DFT results

We ran r²SCAN+rVV10 on Ta$_{8}$Mo$_{7}$S (space group P4mm, no. 99) and found that its exfoliation energy is 43.2 meV/Å² and its exfoliation energy without the dispersion term is 11.1 meV/Å². When NbAsO$_{4}$ (space group P2$_{1}$/c, no. 14) is calculated with r²SCAN+rVV10, the exfoliation energy is 32.9 meV/Å² and the exfoliation energy without the dispersion term is 16.4 meV/Å². We ran r²SCAN+rVV10 on Co$_{2}$Al$_{3}$Te$_{8}$ (space group P$\bar{3}$m1, no. 164) and found that its exfoliation energy is 19.5 meV/Å². We ran r²SCAN+rVV10 on Tl$_{3}$(SeO$_{4}$)$_{2}$ (space group R$\bar{3}$m, no. 166) and found that its exfoliation energy is 28.4 meV/Å² and its exfoliation energy without the dispersion term is 12.8 meV/Å². We ran r²SCAN+rVV10 on PtTe$_{3}$ (space group P$\bar{3}$m1, no. 164) and found that its exfoliation energy is 24.1 meV/Å² and its exfoliation energy without the dispersion term is 5.5 meV/Å². We ran r²SCAN+U+rVV10 on CoMnO$_{4}$ (space group Pmc2$_{1}$, no. 26) and found that its exfoliation energy is 22.0 meV/Å². When Co$_{2}$TeO$_{6}$ (space group R$\bar{3}$, no. 148) is calculated with r²SCAN+U+rVV10, the exfoliation energy is 22.3 meV/Å². We ran r²SCAN+rVV10 on Cs$_{24}$O$_{7}$Te$_{4}$ (space group Pm, no. 6) and found that its exfoliation energy is 8.5 meV/Å². We ran r²SCAN+rVV10 on Cs$_{4}$Ta$_{3}$Ni$_{3}$As$_{6}$ (space group C222, no. 21) and found that its exfoliation energy is 10.3 meV/Å². When beta-V$_{2}$O$_{5}$ is calculated with r²SCAN+U+rVV10, the exfoliation energy is 24.5 meV/Å² and the exfoliation energy without the dispersion term is 6.3 meV/Å². When 1T-VSe$_{2}$ (space group P$\bar{3}$m1, no. 164) is calculated with r²SCAN+rVV10, the exfoliation energy is 22.3 meV/Å². We ran r²SCAN+rVV10 on HfTe$_{8}$ (space group P$\bar{3}$1m, no. 162) and found that its exfoliation energy is 18.8 meV/Å² and its exfoliation energy without the dispersion term is 4.8 meV/Å². We ran r²SCAN+rVV10 on Al$_{8}$Cr$_{7}$Se$_{20}$ (space group R3m, no. 160) and found that its exfoliation energy is 15.8 meV/Å². We ran r²SCAN+rVV10 on K$_{3}$Ti$_{8}$Sb$_{6}$Te$_{4}$ (space group R$\bar{3}$m, no. 166) and found that its exfoliation energy is 35.6 meV/Å² and its exfoliation energy without the dispersion term is 29.9 meV/Å². When GeSb$_{3}$Te$_{6}$ (space group R$\bar{3}$m, no. 166) is calculated with r²SCAN+rVV10, the exfoliation energy is 22.6 meV/Å² and the exfoliation energy without the dispersion term is 7.2 meV/Å². We ran rev-vdW-DF2 on InO(NO3) (space group Pcca) and found that its exfoliation energy is 11.0 meV/Å². We ran r²SCAN+rVV10 on Ba$_{2}$Mg$_{4}$Mn$_{2}$Rh$_{3}$Pd$_{4}$ (space group Cm, no. 8) and found that its exfoliation energy is 36.1 meV/Å² and its exfoliation energy without the dispersion term is 26.7 meV/Å². We ran r²SCAN+rVV10 on HfNbS$_{4}$ (space group P2/m, no. 10) and found that its exfoliation energy is 21.7 meV/Å² and its exfoliation energy without the dispersion term is 4.9 meV/Å². When Al4Cr5Se12 (space group P2/m) is calculated with r²SCAN+rVV10, the exfoliation energy is 15.9 meV/Å². We ran r²SCAN+D4 on Ta2Nb3O11Cl2 (space group Amm2) and found that its exfoliation energy is 9.2 meV/Å². When Mn$_{3}$(SeO$_{3}$)$_{4}$ (space group P$\bar{1}$, no. 2) is calculated with r²SCAN+U+rVV10, the exfoliation energy is 22.4 meV/Å² and the exfoliation energy without the dispersion term is 8.7 meV/Å². We ran r²SCAN+D4 on Te$_{6}$S$_{3}$O$_{20}$ (space group Pm, no. 6) and found that its exfoliation energy is 39.2 meV/Å² and its exfoliation energy without the dispersion term is 26.9 meV/Å². We ran r²SCAN+rVV10 on BiS2 (space group C2/m) and found that its exfoliation energy is 28.4 meV/Å² and its exfoliation energy without the dispersion term is 12.9 meV/Å². We ran r²SCAN+rVV10 on InBi (space group Cmcm, no. 63) and found that its exfoliation energy is 29.0 meV/Å² and its exfoliation energy without the dispersion term is 11.0 meV/Å². We ran optB86b-vdW on PbBi$_{2}$O$_{4}$ (space group P1, no. 1) and found that its exfoliation energy is 21.3 meV/Å². We ran r²SCAN+rVV10 on HfSbTe$_{4}$ (space group P2/m, no. 10) and found that its exfoliation energy is 19.1 meV/Å² and its exfoliation energy without the dispersion term is 4.5 meV/Å². When KBa$_{8}$Cu$_{8}$P$_{8}$ (space group R3m, no. 160) is calculated with r²SCAN+rVV10, the exfoliation energy is 32.6 meV/Å² and the exfoliation energy without the dispersion term is 25.6 meV/Å². We ran r²SCAN+rVV10 on NbMoSe (space group P4/nmm, no. 129) and found that its exfoliation energy is 32.3 meV/Å² and its exfoliation energy without the dispersion term is 7.6 meV/Å². We ran r²SCAN+rVV10 on ScGaS$_{3}$ (space group P31c, no. 159) and found that its exfoliation energy is 20.3 meV/Å². When alpha-NaOH (space group Cmcm, no. 63) is calculated with r²SCAN+rVV10, the exfoliation energy is 19.4 meV/Å². When Cs$_{4}$Nb$_{20}$S$_{41}$ (space group R3m, no. 160) is calculated with r²SCAN+rVV10, the exfoliation energy is 11.4 meV/Å². We ran r²SCAN+U+rVV10 on Cu2AlSi4O11(OH) (space group P1) and found that its exfoliation energy is 17.7 meV/Å² and its exfoliation energy without the dispersion term is 4.4 meV/Å².